Simulation summary

According to HSE06-D3(BJ)//r²SCAN+rVV10, the etch step (*N)3Si(NH2) + HF(g) + HF(g) → (*N)3SiF + HF(g) + NH3(g) (HF replacing NH2, with a second HF as the proton's relay) on amorphous Si3N4 with 4.3 NH2 and 4.3 NH per nm² (initial Si site coordination: 4 N at 1.73/1.73/1.79/1.79 Å, A_cell = 1.16 nm²) (remark: not checked against measurements; a proton is already shared or passed in the adsorbed state; one patch of a glass that a learned potential made; one site of one small amorphous model; the surface is metastable, as it has a lower form) has a total adsorption energy of both molecules before reaction, negative if bound of -1.75 eV.
At the r²SCAN+rVV10 level, the reaction O-H* + GeCl4 + H2O → O-GeCl3* + HCl + H2O (first ligand exchange) on α-cristobalite SiO2(101) with 4.9 single silanols per nm² (1.63 nm² cell) (remark: not checked against measurements) shows an E_coads of both molecules prior to reaction, negative for binding of -1.27 eV, a ΔE from infinitely separated reactants to infinitely separated products of 0.10 eV, an overall reaction energy at the most favourable site found (isolated reactants → isolated products) of 0.00 eV, an E(adsorbed products before desorption) − E(separated reactants) of -0.71 eV and an E_des of both gaseous products of 0.81 eV.